Compound & Case & Theory & Remark & Result \\
\hline
amorphous InGaZnO$_4$ quenched at 270 K/ps & In atom (bonded to 6 O; to 5 O without the defect; 2.63 Å from the defect) at interstitial H (charge -1; as a hydroxyl; nearest metals Zn at 2.6 Å, In at 2.6 Å, In at 2.7 Å, Ga at 3.0 Å and In at 3.4 Å) & LAK on r2SCAN geometries & such values missed their lab check, which had only other elements; a learned potential made the glass; metals trap two of the electrons, and in HSE06 such forms are almost never as stable as charge +1 & quadrupole coupling C_Q of ¹¹⁵In 62 MHz \\
amorphous In-Ga-Zn oxide (In:Ga:Zn = 2:1:2) & In atom (bonded to 4 O; to 5 O without the defect; 3.00 Å from the defect) at an O vacancy (charge +2; the missing O was bonded to 1 In, 1 Ga and 1 Zn; nearest metals Zn at 2.3 Å, Ga at 2.7 Å, In at 3.0 Å, In at 3.1 Å and Ga at 3.4 Å) & HSE06 on r2SCAN geometries & such values missed their lab check, which had only other elements; a learned potential made the glass & quadrupole coupling C_Q of ¹¹⁵In -336 MHz \\
amorphous 2:1:1 indium-gallium-zinc oxide & In atom (bonded to 6 O; 3.95 Å from the defect) at an O vacancy holding one H (charge +1; as H on metal; the missing O was bonded to 1 In, 1 Ga and 1 Zn; nearest metals Zn at 1.7 Å, In at 2.1 Å, Ga at 2.5 Å, Ga at 3.0 Å and Zn at 3.6 Å) & LAK on r2SCAN geometries & such values missed their lab check, which had only other elements; a learned potential made the glass; includes a lasting rearrangement of the glass & quadrupole coupling C_Q of ¹¹⁵In -148 MHz \\
amorphous oxide of In and Ga in the atomic ratio 2:1 & In atom (bonded to 4 O; 3.78 Å from the defect) at interstitial H (charge -1; as H on metal; nearest metals Ga at 1.8 Å, In at 1.8 Å, In at 2.9 Å, Ga at 3.0 Å and Ga at 3.3 Å) & LAK on r2SCAN geometries & such values missed their lab check, which had only other elements; a learned potential made the glass; usually not the lowest form at this charge & quadrupole coupling C_Q of ¹¹⁵In -326 MHz \\
glassy In$_2$O$_3$ & In atom (bonded to 6 O at 2.10 to 2.26 Å), pristine, quenched model 4 & HSE06 on r2SCAN geometries & such values missed their lab check, which had only other elements; a learned potential made the glass & quadrupole coupling C_Q of ¹¹⁵In 156 MHz \\
amorphous 10:1:1 indium-gallium-zinc oxide & In atom (bonded to 6 O; 3.22 Å from the defect) at interstitial H (charge -1; as a hydroxyl; nearest metals In at 2.6 Å, Ga at 2.6 Å, Ga at 2.8 Å, In at 2.8 Å and In at 3.1 Å) & LAK on r2SCAN geometries & such values missed their lab check, which had only other elements; a learned potential made the glass; it may ionize in a larger cell; metals trap two of the electrons, and in HSE06 such forms are almost never as stable as charge +1; includes a lasting rearrangement of the glass & quadrupole coupling C_Q of ¹¹⁵In -234 MHz \\
amorphous In-Ga-Zn oxide (In:Ga:Zn = 2:1:3) & In atom (bonded to 6 O; 2.88 Å from the defect) at interstitial H (charge -1; as a hydroxyl; nearest metals Zn at 2.5 Å, Zn at 2.6 Å, In at 2.7 Å, In at 2.9 Å and Zn at 2.9 Å) & r2SCAN & such values missed their lab check, which had only other elements; a learned potential made the glass; it may ionize in a larger cell; metals trap two of the electrons, and in HSE06 such forms are almost never as stable as charge +1 & quadrupole coupling C_Q of ¹¹⁵In 118 MHz; field-gradient asymmetry η 0.49 \\
amorphous 4:2:3 indium-gallium-zinc oxide & In atom (bonded to 6 O; 3.69 Å from the defect) at an O vacancy (charge +2; the missing O was bonded to 2 In and 1 Ga; nearest metals In at 2.3 Å, In at 2.3 Å, Ga at 2.4 Å, Zn at 2.6 Å and Zn at 3.4 Å) & HSE06 on r2SCAN geometries & such values missed their lab check, which had only other elements; a learned potential made the glass & quadrupole coupling C_Q of ¹¹⁵In -184 MHz \\